Calculated properties

r²SCAN+D3 gives H₆P₃O₅Cl₃ in P1, triclinic a volumetric mass density of 1.87 g/cm3.
r²SCAN+rVV10 predicts that (C₄H₄N₂)(C₂Br₄) in P2₁/c, monoclinic has a volumetric mass density of 2.81 g/cm3, a decomposition energy ΔEd (compound minus competing phases) of 381 meV per atom and an E_coh per atom of 4.30 eV/atom.
r²SCAN+rVV10 gives CrO(OH) in P4₁, tetragonal a volumetric mass density of 4.13 g/cm3, a decomposition energy ΔEd (compound minus competing phases) of 148 meV per atom and an E_coh per atom of 4.78 eV/atom. Measurements on CrO(OH) (bracewellite, Pnma) find a density of 4.286 g/cm³ (calculated from X-ray cell).
DFT-PBE gives Ta₄W₃Os₂ in C2/m, monoclinic a volumetric mass density of 18.43 g/cm3, a decomposition energy ΔEd (compound minus competing phases) of 88 meV per atom, an E_coh per atom of 8.45 eV/atom and a total DOS at the Fermi energy of 0.54 per eV per atom.
DFT-r2SCAN gives KTaF₆ in Cmme, orthorhombic a volumetric mass density of 4.85 g/cm3, a decomposition energy ΔEd (compound minus competing phases) of 7 meV per atom and an E_coh per atom of 5.27 eV/atom.
optB86b-vdW gives Lu₃YTeSe₅ in Cm, monoclinic a volumetric mass density of 7.42 g/cm3 and a decomposition energy ΔEd (compound minus competing phases) of 33 meV per atom.
DFT-r2SCAN gives Sm₃ZrBi₅ in P6₃/mcm, hexagonal a volumetric mass density of 10.09 g/cm3, a decomposition energy ΔEd (compound minus competing phases) of 45 meV per atom and a total DOS at the Fermi energy of 0.36 per eV per atom.
DFT-r2SCAN gives Ba₂Sr₂Fe₄O₁₁ in P4/mmm, tetragonal a volumetric mass density of 5.91 g/cm3, an E_coh per atom of 5.32 eV/atom and a total DOS at the Fermi energy of 0.092 per eV per atom.
r²SCAN+U predicts that K2ZnNiF6 in P4/mmm has a volumetric mass density of 4.02 g/cm3 and a decomposition energy ΔEd (compound minus competing phases) of 2 meV per atom.
r²SCAN+U predicts that MnSbO4 in P21/c has a volumetric mass density of 6.06 g/cm3 and a decomposition energy ΔEd (compound minus competing phases) of 19 meV per atom.
DFT-PBE gives NaSrAs in P-62m a volumetric mass density of 3.73 g/cm3, a decomposition energy ΔEd (compound minus competing phases) of -71 meV per atom and an E_coh per atom of 2.77 eV/atom.
DFT-r2SCAN predicts that BaCO₃ in P4₁2₁2, tetragonal has a volumetric mass density of 4.36 g/cm3, a decomposition energy ΔEd (compound minus competing phases) of 44 meV per atom and an E_coh per atom of 6.04 eV/atom. Experimentally, BaCO3 (Pnma) has a density of 4.3 g/cm³ (synthetic).
DFT-PBE predicts that RbNaFe₂O₄ in Pc, monoclinic has a volumetric mass density of 3.55 g/cm3, a decomposition energy ΔEd (compound minus competing phases) of 29 meV per atom and an E_coh per atom of 4.51 eV/atom.
DFT-r2SCAN gives filled skutterudite CeFe₄As₁₂ (no spin) a volumetric mass density of 7.44 g/cm3 and an E_coh per atom of 3.69 eV/atom.
DFT-r2SCAN predicts that BaMg₄GeSb₂ in R3̄m, rhombohedral has a volumetric mass density of 4.04 g/cm3, a decomposition energy ΔEd (compound minus competing phases) of 16 meV per atom and an E_coh per atom of 2.95 eV/atom.
r²SCAN+rVV10 gives Li₂MgC in Fm3̄m, cubic a volumetric mass density of 2.11 g/cm3, a decomposition energy ΔEd (compound minus competing phases) of 625 meV per atom, an E_coh per atom of 2.65 eV/atom and a total DOS at the Fermi energy of 0.01 per eV per atom.